Formula; Case; Functional; Remark; ΔE, separated reactants → adsorbed products [eV]
W (110), bare; "reaction HfCp(OMe)3 → C8H13HfO3* + H* (by C-H scission; HfCp(OMe)3 = (cyclopentadienyl)trimethoxohafnium) at a full inhibitor layer of aniline (bound by aniline → C6H6N* + ½ H2; 2.7 per nm²), less one molecule per cell,, 1.48 nm² surface unit cell"; rev-vdW-DF2//r²SCAN+rVV10; "not checked against measurements; other bonds change too"; -2.68
disordered RuO₂/Ru(0001) with 3.8 OH nm⁻², a stand-in for ruthenium's native oxide; "reaction MoCl5 → MoCl4* + Cl* at a full inhibitor layer of aniline (bound by aniline + OH* → C6H6N* + H2O; 3.8 per nm²), less one molecule per cell,, 1.57 nm² surface unit cell"; r²SCAN+rVV10; "not checked against measurements; one patch of a glass that a learned potential made"; -2.81